Mo(C$_6$H$_6$)$_2$ adspecies on the Si termination of Mo$_5$Si$_3$(110) / rev-vdW-DF2 / d$_{max}$(Mo-C) within the adsorbate 2.29 Å / C–C bond length in the adsorbate 1.42 Å